Q: What does r2SCAN molecular dynamics give for the indium recoil atom in ordered In₀.₅Ga₀.₅As (CuAu-ordered zinc blende structure, bonded to 4 As, 144-atom cell at 0 K, kicked along [0.59 -0.24 1], 47° from pointing at a bonded neighbour, on a line that passes 1.1 Å from the As atom 4.7 Å ahead) (remark: not checked against measurements; from the kinematics of one head-on collision with a free atom)?
A: The kinematic threshold energy E_th of incident H ions for any lasting lattice damage is 362 eV, the kinematic threshold energy E_th of incident He ions for any lasting lattice damage is 96.0 eV, the kinematic threshold energy E_th of incident B ions for any lasting lattice damage is 39.7 eV, the kinematic threshold energy E_th of incident F ions for any lasting lattice damage is 25.7 eV, the kinematic threshold energy E_th of incident Ar ions for any lasting lattice damage is 16.3 eV and the kinematic threshold energy E_th of incident As ions for any lasting lattice damage is 13.1 eV.